First-principles data

magnesium acetylide (#136) (under biaxial strain of +1.5% in the (110) plane, other dimensions fixed) was studied in rSCAN, where its electron effective mass m* equals 0.44 m₀. ordered W0.5Mo0.5O3 (#160) was studied in vdW-DF-C09, where its electron effective mass m* equals 0.84 m₀. Ta (Im-3m) was studied in LAK, where its electronic density of states near the Fermi level (within about 0.2 eV) equals 1.275 states/eV per atom and its mean magnitude of the group velocity on the Fermi surface equals 5.779 10⁵ m/s. TiNi2 (Immm) was studied in SevenNet-l3i5 (machine-learned potential) (remark: doubtful: it relaxed to a cell whose proportions differ from the given one's by over 8%), where its ΔHf equals -0.5 eV per atom. Within HSE06+D3, 1T-HfSe2 (P-3m1) (+3% uniaxial strain along [1-100]) is found to have a length of lattice vector a of 3.816 angstrom, a unit cell dimension c of 6.303 angstrom, a density ρ of 7.155 g cm⁻³, an average nearest-neighbor distance of 2.661 angstrom, a shortest bond length from Se to its first coordination sphere of 2.661 angstrom and a longest Se–neighbour distance in the first coordination sphere of 2.688 angstrom. As measured, unstrained HfSe2 (CdI2 type, P-3m1) has a = 3.744 Å. As measured, unstrained HfSe2 (P-3m1) has a density of 7.46 g/cm³. CdLiAgSiS4 (#82) was studied in MACE-MPA-0 (machine-learned potential), where its ΔHf equals -0.7 eV per atom. Within OFR2, Al3Ni4La (#166) is found to have an electronic density of states near the Fermi level (within about 0.2 eV) of 0.553 states/eV per atom. FeKSe2 (#15) was studied in DFT-PBEsol (remark: doubtful: the gap is so narrow that the bands may be inverted), where its hole effective mass (harmonic mean over directions) equals 0.948 m₀.